Computed values

Formula & Symmetry & Functional & Remark & Result \\
\hline
Al2GaP2As & I-4m2 & PBEsol+D3 & doubtful & me* 0.33 m0 \\
Mg5S3Se2 & I-4m2 & DFT (LDA) & - & atomic volume 23.7 Å3/atom \\